Simulation summary

[HSE06+SOC] Al0.5Ga0.5N/In0.25Al0.625Ga0.125N on GaN(0001): conduction band lineup (In0.25Al0.625Ga0.125N measured from Al0.5Ga0.5N) = -0.593 eV, calculated energy gap of Al0.5Ga0.5N = 4.12 eV, calculated energy gap of In0.25Al0.625Ga0.125N = 3.34 eV
[HSE06+SOC] Al0.4375Ga0.5625P0.6875Sb0.3125/GaAs1−xPx (x = 0.0625) interface, coherently strained to (001)-oriented GaAs: conduction band lineup (GaAs0.9375P0.0625 measured from Al0.4375Ga0.5625P0.6875Sb0.3125) = -0.180 eV, valence band lineup (Al0.4375Ga0.5625P0.6875Sb0.3125 measured from GaAs0.9375P0.0625) = 0.0249 eV, calculated energy gap of Al0.4375Ga0.5625P0.6875Sb0.3125 = 1.51 eV, calculated energy gap of GaAs0.9375P0.0625 = 1.35 eV
[HSE06+SOC] Al0.875Ga0.125As/In0.1875Ga0.8125As on GaAs(110): conduction band lineup (In0.1875Ga0.8125As measured from Al0.875Ga0.125As) = -0.313 eV, valence band lineup (Al0.875Ga0.125As measured from In0.1875Ga0.8125As) = -0.591 eV, calculated energy gap of Al0.875Ga0.125As = 1.96 eV, calculated energy gap of In0.1875Ga0.8125As = 1.06 eV
[HSE06+SOC] AlSb/AlAs0.3125Sb0.6875 on AlSb(001): conduction band lineup (AlAs0.3125Sb0.6875 measured from AlSb) = -0.291 eV, valence band lineup (AlSb measured from AlAs0.3125Sb0.6875) = 0.0309 eV, calculated energy gap of AlSb = 1.54 eV, calculated energy gap of AlAs0.3125Sb0.6875 = 1.28 eV
[a dielectric-dependent hybrid+SOC] PbZr0.25Ti0.75O3/SrHf0.75Sn0.25O3 on PbZr0.25Ti0.75O3(001) (remark: this method failed a lab check: barrier for electrons): conduction band lineup (SrHf0.75Sn0.25O3 measured from PbZr0.25Ti0.75O3) = 2.88 eV
[HSE06+SOC] AlxGa1−xAs (x = 0.375)/AlxGa1−xAs (x = 0.9375) interface, coherently strained to (001)-oriented GaAs: conduction band lineup (Al0.9375Ga0.0625As measured from Al0.375Ga0.625As) = -0.176 eV, valence band lineup (Al0.375Ga0.625As measured from Al0.9375Ga0.0625As) = 0.331 eV, calculated energy gap of Al0.375Ga0.625As = 1.81 eV, calculated energy gap of Al0.9375Ga0.0625As = 1.97 eV
[HSE06+SOC] AlAs0.375P0.625/AlAs0.9375P0.0625 on GaAs(001): conduction band lineup (AlAs0.9375P0.0625 measured from AlAs0.375P0.625) = 0.264 eV, valence band lineup (AlAs0.375P0.625 measured from AlAs0.9375P0.0625) = -0.173 eV, calculated energy gap of AlAs0.375P0.625 = 1.90 eV, calculated energy gap of AlAs0.9375P0.0625 = 1.99 eV
[HSE06+SOC] ZnxMg1−xTe (x = 0.25)/MgTe interface, coherently strained to (001)-oriented MgTe: conduction band lineup (MgTe measured from Zn0.25Mg0.75Te) = 0.219 eV, valence band lineup (Zn0.25Mg0.75Te measured from MgTe) = 0.243 eV, calculated energy gap of Zn0.25Mg0.75Te = 2.54 eV, calculated energy gap of MgTe = 3.00 eV
[HSE06+SOC] Si1−xGex (x = 0.90625)/ZnS0.5Se0.125Te0.375 interface, coherently strained to (110)-oriented GaAs (remark: this method failed a lab check: barrier for electrons): conduction band lineup (ZnS0.5Se0.125Te0.375 measured from Si0.09375Ge0.90625) = 0.278 eV
[HSE06+SOC] Si/Si1−xGex (x = 0.28125) interface, coherently strained to (110)-oriented Si0.71875Ge0.28125: conduction band lineup (Si0.71875Ge0.28125 measured from Si) = 0.156 eV, valence band lineup (Si measured from Si0.71875Ge0.28125) = -0.168 eV, calculated energy gap of Si = 1.04 eV, calculated energy gap of Si0.71875Ge0.28125 = 1.03 eV
[HSE06+SOC] GaAs/In0.125Ga0.875As0.5625P0.4375 interface, coherently strained to (001)-oriented GaAs: conduction band lineup (In0.125Ga0.875As0.5625P0.4375 measured from GaAs) = 0.109 eV, valence band lineup (GaAs measured from In0.125Ga0.875As0.5625P0.4375) = 0.146 eV, calculated energy gap of GaAs = 1.30 eV, calculated energy gap of In0.125Ga0.875As0.5625P0.4375 = 1.56 eV
[a dielectric-dependent hybrid+SOC] SrZrO3/KTaO3 interface, coherently strained to (001)-oriented KNbO3 (remark: this method failed a lab check: barrier for electrons): conduction band lineup (KTaO3 measured from SrZrO3) = -1.91 eV
[HSE06+SOC] HgxCd1−xTe (x = 0.5)/Hg0.5Zn0.25Mg0.25Te interface, coherently strained to (001)-oriented CdTe: conduction band lineup (Hg0.5Zn0.25Mg0.25Te measured from Hg0.5Cd0.5Te) = 0.267 eV, valence band lineup (Hg0.5Cd0.5Te measured from Hg0.5Zn0.25Mg0.25Te) = 0.108 eV, calculated energy gap of Hg0.5Cd0.5Te = 0.425 eV, calculated energy gap of Hg0.5Zn0.25Mg0.25Te = 0.800 eV
[HSE06+SOC] InxGa1−xAs (x = 0.6875)/InxAl1−xAs (x = 0.6875) interface, coherently strained to (001)-oriented In0.75Al0.25P: conduction band lineup (In0.6875Al0.3125As measured from In0.6875Ga0.3125As) = 0.373 eV, valence band lineup (In0.6875Ga0.3125As measured from In0.6875Al0.3125As) = 0.156 eV, calculated energy gap of In0.6875Ga0.3125As = 0.501 eV, calculated energy gap of In0.6875Al0.3125As = 1.03 eV
[HSE06+SOC] InxAl1−xAs (x = 0.4375)/InxAl1−xP (x = 0.4375) interface, coherently strained to (001)-oriented In0.1875Al0.8125As: conduction band lineup (In0.4375Al0.5625P measured from In0.4375Al0.5625As) = -0.116 eV, valence band lineup (In0.4375Al0.5625As measured from In0.4375Al0.5625P) = 0.483 eV, calculated energy gap of In0.4375Al0.5625As = 1.64 eV, calculated energy gap of In0.4375Al0.5625P = 2.00 eV
[HSE06+SOC] In0.375Al0.4375Ga0.1875As/In0.625Al0.375P0.5Sb0.5 interface, coherently strained to (001)-oriented InP: conduction band lineup (In0.625Al0.375P0.5Sb0.5 measured from In0.375Al0.4375Ga0.1875As) = 0.356 eV, valence band lineup (In0.375Al0.4375Ga0.1875As measured from In0.625Al0.375P0.5Sb0.5) = -0.502 eV, calculated energy gap of In0.375Al0.4375Ga0.1875As = 1.28 eV, calculated energy gap of In0.625Al0.375P0.5Sb0.5 = 1.13 eV
[HSE06+SOC] In0.6875Al0.3125As0.4375P0.5625/InP on InP(001): conduction band lineup (InP measured from In0.6875Al0.3125As0.4375P0.5625) = -0.216 eV, valence band lineup (In0.6875Al0.3125As0.4375P0.5625 measured from InP) = 0.0910 eV, calculated energy gap of In0.6875Al0.3125As0.4375P0.5625 = 1.51 eV, calculated energy gap of InP = 1.38 eV
[HSE06+SOC] In0.625Ga0.375As0.5625Sb0.4375/GaSb interface, coherently strained to (110)-oriented InAs: conduction band lineup (GaSb measured from In0.625Ga0.375As0.5625Sb0.4375) = 0.633 eV, valence band lineup (In0.625Ga0.375As0.5625Sb0.4375 measured from GaSb) = -0.245 eV, calculated energy gap of In0.625Ga0.375As0.5625Sb0.4375 = 0.232 eV, calculated energy gap of GaSb = 0.619 eV
[HSE06+SOC] Al0.375Ga0.625As0.5625P0.4375/Al0.1875Ga0.8125As0.125P0.875 on GaAs(001): conduction band lineup (Al0.1875Ga0.8125As0.125P0.875 measured from Al0.375Ga0.625As0.5625P0.4375) = -0.174 eV, valence band lineup (Al0.375Ga0.625As0.5625P0.4375 measured from Al0.1875Ga0.8125As0.125P0.875) = 0.00646 eV, calculated energy gap of Al0.375Ga0.625As0.5625P0.4375 = 1.86 eV, calculated energy gap of Al0.1875Ga0.8125As0.125P0.875 = 1.69 eV
[HSE06+SOC] In0.1875Al0.8125As0.0625Sb0.9375/InxAl1−xAs (x = 0.9375) interface, coherently strained to (110)-oriented GaSb: conduction band lineup (In0.9375Al0.0625As measured from In0.1875Al0.8125As0.0625Sb0.9375) = -1.28 eV, valence band lineup (In0.1875Al0.8125As0.0625Sb0.9375 measured from In0.9375Al0.0625As) = 0.352 eV, calculated energy gap of In0.1875Al0.8125As0.0625Sb0.9375 = 1.26 eV, calculated energy gap of In0.9375Al0.0625As = 0.334 eV
[HSE06+SOC] ZnxCd1−xSe (x = 0.4375)/Hg0.1875Cd0.6875Mg0.125S0.875Se0.125 interface, coherently strained to (001)-oriented Zn0.5Cd0.5Se: conduction band lineup (Hg0.1875Cd0.6875Mg0.125S0.875Se0.125 measured from Zn0.4375Cd0.5625Se) = -0.269 eV, valence band lineup (Zn0.4375Cd0.5625Se measured from Hg0.1875Cd0.6875Mg0.125S0.875Se0.125) = 0.412 eV, calculated energy gap of Zn0.4375Cd0.5625Se = 1.68 eV, calculated energy gap of Hg0.1875Cd0.6875Mg0.125S0.875Se0.125 = 1.83 eV
[HSE06+SOC] GaAs/Al0.875Ga0.125As0.8125Sb0.1875 interface, coherently strained to (001)-oriented GaAs: conduction band lineup (Al0.875Ga0.125As0.8125Sb0.1875 measured from GaAs) = 0.0547 eV, valence band lineup (GaAs measured from Al0.875Ga0.125As0.8125Sb0.1875) = 0.152 eV, calculated energy gap of GaAs = 1.30 eV, calculated energy gap of Al0.875Ga0.125As0.8125Sb0.1875 = 1.51 eV
[HSE06+SOC] InxAl1−xAs (x = 0.875)/InP interface, coherently strained to (110)-oriented InP: conduction band lineup (InP measured from In0.875Al0.125As) = 0.224 eV, valence band lineup (In0.875Al0.125As measured from InP) = 0.536 eV, calculated energy gap of In0.875Al0.125As = 0.625 eV, calculated energy gap of InP = 1.38 eV
[HSE06+SOC] CdxMg1−xSe (x = 0.5625)/MgS1−xTex (x = 0.5) interface, coherently strained to (001)-oriented GaSb: conduction band lineup (MgS0.5Te0.5 measured from Cd0.5625Mg0.4375Se) = 1.07 eV, valence band lineup (Cd0.5625Mg0.4375Se measured from MgS0.5Te0.5) = -0.281 eV, calculated energy gap of Cd0.5625Mg0.4375Se = 2.17 eV, calculated energy gap of MgS0.5Te0.5 = 2.96 eV
[a dielectric-dependent hybrid+SOC] β-(AlxGa1−x)2O3 (x = 0.125)/β-Al1.25In0.5Ga0.25O3 interface, coherently strained to (010)-oriented β-Ga2O3: conduction band lineup (β-Al1.25In0.5Ga0.25O3 measured from β-Al0.25Ga1.75O3) = 0.185 eV, calculated energy gap of β-Al0.25Ga1.75O3 = 5.24 eV, calculated energy gap of β-Al1.25In0.5Ga0.25O3 = 5.59 eV
[HSE06+SOC] In0.625Ga0.375As/In0.5625Al0.4375As on In0.625Al0.375As(001): conduction band lineup (In0.5625Al0.4375As measured from In0.625Ga0.375As) = 0.512 eV, valence band lineup (In0.625Ga0.375As measured from In0.5625Al0.4375As) = 0.216 eV, calculated energy gap of In0.625Ga0.375As = 0.514 eV, calculated energy gap of In0.5625Al0.4375As = 1.24 eV
[HSE06+SOC] GaAs/Al0.9375Ga0.0625As0.625P0.375 on GaAs(001): conduction band lineup (Al0.9375Ga0.0625As0.625P0.375 measured from GaAs) = -0.0441 eV, valence band lineup (GaAs measured from Al0.9375Ga0.0625As0.625P0.375) = 0.683 eV, calculated energy gap of GaAs = 1.30 eV, calculated energy gap of Al0.9375Ga0.0625As0.625P0.375 = 1.94 eV
[HSE06+SOC] In0.375Ga0.625As0.875P0.125/InxGa1−xAs (x = 0.625) interface, coherently strained to (001)-oriented InP: conduction band lineup (In0.625Ga0.375As measured from In0.375Ga0.625As0.875P0.125) = -0.140 eV, valence band lineup (In0.375Ga0.625As0.875P0.125 measured from In0.625Ga0.375As) = -0.00710 eV, calculated energy gap of In0.375Ga0.625As0.875P0.125 = 0.683 eV, calculated energy gap of In0.625Ga0.375As = 0.536 eV
[HSE06+SOC] ZnxCd1−xSe (x = 0.5625)/Zn0.4375Cd0.1875Mg0.375Se0.5625Te0.4375 interface, coherently strained to (001)-oriented Zn0.625Cd0.375Se: conduction band lineup (Zn0.4375Cd0.1875Mg0.375Se0.5625Te0.4375 measured from Zn0.5625Cd0.4375Se) = 0.563 eV, valence band lineup (Zn0.5625Cd0.4375Se measured from Zn0.4375Cd0.1875Mg0.375Se0.5625Te0.4375) = -0.433 eV, calculated energy gap of Zn0.5625Cd0.4375Se = 1.80 eV, calculated energy gap of Zn0.4375Cd0.1875Mg0.375Se0.5625Te0.4375 = 1.93 eV
[a dielectric-dependent hybrid+SOC] SrHfxTi1−xO3 (x = 0.75)/BaxSr1−xZrO3 (x = 0.5) interface, coherently strained to (001)-oriented Ba0.5Sr0.5Zr0.75Sn0.25O3 (remark: this method failed a lab check: barrier for electrons): conduction band lineup (Ba0.5Sr0.5ZrO3 measured from SrHf0.75Ti0.25O3) = 0.591 eV
[HSE06+SOC] AlSb/GaSb interface, coherently strained to (110)-oriented InAs: conduction band lineup (GaSb measured from AlSb) = -0.319 eV, valence band lineup (AlSb measured from GaSb) = -0.424 eV, calculated energy gap of AlSb = 1.36 eV, calculated energy gap of GaSb = 0.619 eV; vs observed: the interface of GaSb with AlSb: conduction band offset = 0.5 eV (in size, superlattice, photoemission), valence band offset = 0.4 eV (in size, superlattice, photoemission)
[HSE06+SOC] AlAs1−xPx (x = 0.625)/AlP interface, coherently strained to (001)-oriented GaP: conduction band lineup (AlP measured from AlAs0.375P0.625) = -0.0352 eV, valence band lineup (AlAs0.375P0.625 measured from AlP) = 0.335 eV, calculated energy gap of AlAs0.375P0.625 = 1.90 eV, calculated energy gap of AlP = 2.20 eV